BaLa2TiO6 (barium lanthanum titanium oxide) in Pc by DFT-r2SCAN → net magnetic moment 0.00 μB/atom
rocksalt ScSe by DFT-r2SCAN → least plasma energy over polarisations 6.01 eV, ratio of the second-greatest to the greatest of the three principal plasma energies 1, share of sunlight that a flat surface absorbs 36 %, transmittance of daylight through a film 10 nm thick 80 %, plasmonic quality −ε1/ε2 at 633 nm 1.52, reflectance at 633 nm 64 %